Computed values

- CuNpTe2 in P2_1/c: r2SCAN calculated Kane energy of the transition across the least direct gap 2.19 eV